| formula | theory | distance to the nearest Co atom (at its lowest site) [Å] | height above the clean surface's outermost atom (at its lowest site) [Å] | Bader charge (at its lowest site) [e] | magnitude of its Hirshfeld spin moment (at its lowest site) [μB] |
|---|---|---|---|---|---|
| a single Pt adatom on Co(0001) under 3% of biaxial tension | RPBE | 2.43 | 1.88 | -0.54 | 0.64 |